Simulation summary

Compound, System, Method, Remark, Activation barrier relative to the adsorbed reactant [eV], Transition-state energy referenced to the vapour-phase reactant [eV], "Transition-state energy relative to that on the clean surface, both referenced to the gas phase [eV]"
surface reaction MoOCl3_ads → MoOCl2_ads + Cl_ads on Mo(110) with 14.3 × 10¹⁴ cm⁻² of preadsorbed Zn, 1.12 nm² surface supercell, optB88-vdW//rev-vdW-DF2, the same calculation in rev-vdW-DF2 missed its lab check on clean surfaces' barriers, 0.23, -1.66, 3.44